DFT results

- tetragonal hafnium niobium titanium nitride (HfNbTiN₃) (space group I4mm): vdW-DF-cx (remark: doubtful: it includes the strain energy of another functional's geometry) formation enthalpy -1.95 eV per atom
- WPtGe2 (space group Fm-3m): PBE formation enthalpy 0.21 eV per atom
- tetragonal sodium mercury selenide (Na₂HgSe₂) (space group I4/mmm): SevenNet-0 (machine-learned potential) formation enthalpy -0.75 eV per atom
- orthorhombic Ta-Ti-Al compound TaTiAl₆ (space group Cmmm): PBEsol formation enthalpy -0.37 eV per atom
- tetragonal Zn₃STe₂ (space group I4̄m2): PBEsol+D3 formation enthalpy -0.40 eV per atom
- cubic ordered InP₀.₇₅As₀.₂₅ (space group P4̄3m): PET-OMAD-S (machine-learned potential) formation enthalpy -0.20 eV per atom
- hexagonal NbTa₂CN₂ (space group P6̄m2): PET-OMat-S (machine-learned potential) formation enthalpy -0.92 eV per atom
- hexagonal TiMoSiC (space group P6₃mc): MACE-MPA-0 (machine-learned potential) formation enthalpy -0.53 eV per atom
- tetragonal La-Rh-Ga compound LaRhGa₃ (space group I4mm): PET-OMat-S (machine-learned potential) formation enthalpy -0.70 eV per atom
- tetragonal Ru-Ir-Cu-Ag compound RuIrCuAg (space group P4mm): PBEsol formation enthalpy 0.16 eV per atom
- TiWC (space group I-4m2): PW91 formation enthalpy -0.41 eV per atom
- Na7LiSe4 (space group P-43m): LDA formation enthalpy -1.15 eV per atom
- cubic scandium zinc antimonide (ScZnSb) (space group F4̄3m): PET-OMat-S (machine-learned potential) formation enthalpy -0.17 eV per atom
- hexagonal lanthanum gold germanide (LaAuGe) (space group P6₃mc): PET-OMat-S (machine-learned potential) formation enthalpy -0.90 eV per atom
- Ta2NbN3 (space group R32): MACE-MPA-0 (machine-learned potential) formation enthalpy -1.09 eV per atom
- TaMo5Pt2 (space group P-4m2): PET-OMat-S (machine-learned potential) formation enthalpy -0.19 eV per atom
- rhombohedral AgHF₂ (silver hydrogen fluoride) (space group R3̄m): PBEsol formation enthalpy -1.27 eV per atom
- zinc-blende MgSe (space group F-43m): PBEsol formation enthalpy -1.21 eV per atom [observed: MgSe (phase not stated): formation enthalpy = -65.2 kcal/mol, or -1.41 eV/atom (298 K)]
- hexagonal zirconium ruthenium nitride (Zr₂RuN) (space group P6₃/mmc): PET-MAD-S 1.6 (machine-learned potential) formation enthalpy -1.08 eV per atom
- rhombohedral ordered Hf₀.₅Ti₀.₅N (space group R3̄m): r2SCAN formation enthalpy -1.97 eV per atom
- tetragonal TiHfCN (space group P4/mmm): r2SCAN (remark: doubtful: it includes the strain energy of another functional's geometry) formation enthalpy -1.57 eV per atom
- AlTiCN (space group P3m1): optB86b-vdW formation enthalpy -0.90 eV per atom
- trigonal TiSiC₂ (space group P3m1): PBEsol formation enthalpy -0.11 eV per atom
- cubic barium magnesium sulfide (BaMg₃S₄) (space group Pm3̄m): r2SCAN (remark: doubtful: it includes the strain energy of another functional's geometry) formation enthalpy -1.49 eV per atom